Computed values

r2SCAN+U predicts that Mo4Mg15O21 (C2/m) has a theoretical density of 4.48 g/cm3 and an E_compound − E_competing phases of 27 meV atom⁻¹.